DFT results

formula & case & method & remark & solution energy (taking up rock-salt CaO and giving off rock-salt MgO) [eV per Ca] & ΔE_vac(doped) − ΔE_vac(undoped) with ΔE_vac taken as dopant-side face minus far face [eV] \\
\hline
a free-standing (100) film of 7 cation layers cut from rock salt (Fm-3m) MgO & 3×3 cell, bare, doped with 1 Ca for Mg per 79 Å² cell, dopants in the second cation layer & r2SCAN+rVV10 & not checked against measurements & 1.071 & 0.03 \\